DFT results

DFT (r2SCAN) run on Ti substituting for Al at the Σ5 (310)[001] symmetric tilt grain boundary in RuAl with the CsCl structure, substituting for Al 3.2 Å from the boundary plane, one solute atom per 0.84 nm² (remark: not checked against measurements) finished: solute binding energy relative to a substitutional site in bulk RuAl, negative if bound = 0.12 eV